First-principles data

1. rhombohedral KCu6AlAs2 in R-3m: r2SCAN energy of formation -0.2 eV per atom
2. hexagonal La3TaSe3S4 in P63: r2SCAN energy of formation -2.0 eV per atom
3. rhombohedral UCo2Ni3 in R3m: r2SCAN energy of formation -0.1 eV per atom
4. tetragonal La3Co4Si4Cl in I-4m2: r2SCAN energy of formation -0.9 eV per atom